DD-r2SCAN predicts that S on N's site next to Si on B's site in BN [F-43m] (in its lowest form at each charge) (remark: not checked against measurements) has an algebraically smallest eigenvalue of P$_{ij}$, the elastic dipole tensor, in the 0 charge state (positive if the crystal expands) of 31.4 eV, a P$_2$ (q = 0), elastic dipole tensor eigenvalue with P$_1$ ≤ P$_2$ ≤ P$_3$ (positive for expansion) of 48.7 eV and a largest eigenvalue of the defect force-dipole tensor at charge 0 (positive when the defect expands the lattice) of 65.9 eV.

DFT (PBEsol) gives S-doped anatase TiO$_2$ (1 S replacing O per 16 f.u.) (stress-free, space group P1, the ideal anatase cell's axes a ≤ b, single domain at 0 K and fixed strain) (remark: the same calculation in r2SCAN+rVV10 missed its lab check; functionals give different space groups; the cell is polar, so this may be a frozen ferroelectric's response) an average static dielectric constant of 55.2, a static ε$_r$ (E ∥ a) of 52.5, a static dielectric tensor component ε$_{bb}$ of 81.0 and a static k value in the c direction of 32.2.

r2SCAN ΔSCF on r2SCAN+rVV10 geometries gives an O atom (bonded to S, and to Si of the surface; one of 2 alike) of intact adsorbed SO2 on pristine NiSi(010) in the Pnma setting with b as the smallest lattice parameter (coverage 0.89 per nm²) (remark: not checked against measurements; the thin slab distorts; the surface is metastable, as it has a lower form) an O 1s binding energy shift relative to O bonded to S in gas-phase SO$_2$ (work function of the adsorbate-free surface added) of -3.52 eV, an O 1s BE shift, initial-state part (adsorbate-free surface WF added, reference: O bonded to S in gas-phase SO$_2$) of -0.08 eV and an O 1s BE shift due to final-state effects, referenced to O bound to S in SO$_2$ vapor (WF of the adsorbate-free surface added to the BE) of -3.44 eV.

DD-PBE0 on HSE06 geometries gives the complex formed by fluorine on the oxygen site and beryllium on the gallium site ($\mathrm{F_{O}}$–$\mathrm{Be_{Ga}}$) in β-Ga$_2$O$_3$ (charge +1, spin 1/2, on the Ga site with 4 O at a mean 1.84 Å and the O site with 3 Ga at a mean 1.91 Å, about C1 symmetry, nucleus: O with 1 Be at 1.74 Å and 2 Ga at 1.93 to 2.13 Å, with the most spin) an a$_{iso}$(¹⁷O) of -68.2 MHz, an anisotropic ¹⁷O hyperfine coupling constant b (A∥ = a + 2b) of -119 MHz, an electric quadrupole interaction constant eQV_zz/h of O-17 of -10.6 MHz and an atomic spin population (Voronoi partitioning) of 0.767 electrons.

r2SCAN+rVV10 predicts that the reaction O-H* + InMe3 → O-InMe2* + CH4 (first ligand exchange) on La$_2$O$_3$ (0001) (hexagonal, hydroxylated, 10.0 OH/nm²) (1.20 nm² cell) (remark: not checked against measurements) has an energy of adsorption before reaction, with negative values for bound states of -1.61 eV and an E(separated products, best site found) − E(separated reactants) of -2.15 eV.

rev-vdW-DF2 predicts that CH$_3$C(CH)OH/Ir(100) (remark: this method missed its lab check) has a formation energy relative to CH$_4$(g), H$_2$O(g) and H$_2$(g) of 1.83 eV.

HSE06-D3(BJ)//r2SCAN+rVV10 predicts that the etch step *TiCl2 + HF(g) → *TiCl2-F + H (on 1 O), where F is shared with Ti (HF splitting its H-F bond) on TiO$_2$(110) (rutile, chlorinated, terminal Cl: 2.6 nm⁻², bridging Cl: 2.6 nm⁻²) (at a site where one Ti atom starts bonded to O at 1.83, O at 1.84, O at 1.96, O at 2.01, Cl at 2.47, Cl at 2.50 Å, 1.15 nm² cell) (remark: not checked against measurements; a higher saddle may lie on the way; includes the strain of a crowded layer; sensitive to the slab's thickness; the saddle covers only a later part of the step) has a reaction barrier with respect to the adsorbed reactant of 1.38 eV and a relative energy of the transition state, with the separated reactants as zero of 0.52 eV.

HSE06 on r2SCAN geometries predicts that an O atom (bonded to 1 Ga and 3 Zn; 3.24 Å from the defect) at an O vacancy holding one H (charge -1; as H on metal; the missing O was bonded to 3 In; nearest metals In at 2.1 Å, In at 2.6 Å, In at 2.6 Å, Ga at 2.6 Å and Ga at 3.1 Å) in amorphous In-Ga-Zn oxide (In:Ga:Zn = 2:1:3) (remark: such values missed their lab check; a learned potential made the glass; the structure isn't a minimum in HSE06; it may ionize in a larger cell; metals trap two of the electrons, and in HSE06 such forms are almost never as stable as charge +1) has a ¹⁷O quadrupolar coupling constant C_Q of -1.30 MHz.